First-principles data

transition-state theory on HSE06-D3(BJ)//r2SCAN+rVV10 predicts that the reaction [C6H4N3]* + Hf(NMe2)4 → NMe2* + [C6H4N3]Hf(NMe2)3* (Hf(NMe2)4 = tetrakis(dimethylamido)hafnium) at a full inhibitor layer of benzotriazole (bound by benzotriazole + OH* → C6H4N3* + H2O; 4.2 per nm²), less one molecule per cell, on amorphous HfO2 with 6.7 OH per nm² (1.19 nm² cell, gas at 10 Pa) (remark: not checked against measurements; from a constrained structure, not a true saddle; in the adsorbed product the ligand only bridges to the surface; one patch of a glass that a learned potential made; the product can fall back, so it assumes a further step that takes 1 s; the top is only an upper limit; the top may be a constrained point on the way into the layer; the top of the way in, as none of the reaction's own was located; with estimated vibrations) has a log10 of the net rate per site in s⁻¹, ignoring competing reactions (150 °C) of -13.4, a log10 of the net rate per site in s⁻¹, ignoring competing reactions (250 °C) of -12.8 and a log10 of the net rate per site in s⁻¹, ignoring competing reactions (350 °C) of -14.0.